First-principles data

Calculations on a C atom (bonded to 3 H and C; one of 6 alike) of intact adsorbed 2,2,6,6-tetramethyl-3,5-heptanedione (enol) on clean Cu(111) (coverage 0.67 per nm²) with r²SCAN ΔSCF on r²SCAN+rVV10 geometries (remark: not checked against measurements) yield a core-level C 1s binding-energy shift (relative to C bonded to 3 H and C in gaseous Hthd, a mean over 6 such atoms, after adding the adsorbate-free surface's work function) of -0.82 eV, an initial-state part of the C 1s shift (relative to C bonded to 3 H and C in gaseous Hthd, a mean over 6 such atoms, after adding the adsorbate-free surface's work function) of 0.98 eV and a final-state (screening) part of the C 1s shift (relative to C bonded to 3 H and C in gaseous Hthd, a mean over 6 such atoms, after adding the adsorbate-free surface's work function) of -1.80 eV.

Calculations on a C atom (bonded to 3 H and C; one of 4 alike) of intact adsorbed SiH3(NiPr2) on bare, unpassivated (101) surface of the anatase polymorph of TiO2 (coverage 0.86 per nm²) with r²SCAN ΔSCF on r²SCAN+rVV10 geometries (remark: not checked against measurements) yield a C 1s CLS vs. the C site with 3 H and one C as bonded neighbors in gas-phase SiH3(NiPr2) of -0.19 eV, a C 1s BE shift due to initial-state effects (ref. C bound to 3 H and C in SiH3(NiPr2) vapour) of 0.58 eV and a relaxation contribution to the C 1s chemical shift, referenced to carbon bonded to 3 H and one C in the free SiH3(NiPr2) molecule of -0.77 eV.